When ZrZn2Ga (I4/mmm) is calculated with PBEsol, the second-order elastic constant C13 is 72.85 GPa, the second-order elastic constant C33 is 127.2 GPa, the second-order elastic constant C44 is 25.50 GPa, the ħω_p (directional average) is 5.753 eV, the intraband plasma frequency ω_p (E ∥ ab) is 5.378 eV and the ω_p ∥ c is 6.438 eV. We ran PBEsol on FrLuS2 (P6_3/mmc) and found that its second-order elastic constant C13 is 26.36 GPa, its second-order elastic constant C33 is 100.9 GPa, its second-order elastic constant C44 is 26.59 GPa, its Poisson's ratio ν_H in the Hill approximation is 0.248, its aggregate compressional wave velocity V_P is 3.504 km/s and its v_t (polycrystal) is 2.028 km/s. When TaRh2Al (P4/mmm) is calculated with HSE06, the second-order elastic constant C13 is 167.2 GPa, the second-order elastic constant C33 is 392.2 GPa, the second-order elastic constant C44 is 131.9 GPa, the Poisson's ratio ν_H in the Hill approximation is 0.289, the aggregate compressional wave velocity V_P is 5.784 km/s and the v_t (polycrystal) is 3.150 km/s. We ran PBEsol on BeZn3TeS3 (R3m) and found that its second-order elastic constant C13 is 42.02 GPa, its second-order elastic constant C33 is 136.9 GPa, its second-order elastic constant C44 is 31.75 GPa, its Poisson's ratio ν_H in the Hill approximation is 0.290, its aggregate compressional wave velocity V_P is 5.157 km/s and its v_t (polycrystal) is 2.804 km/s.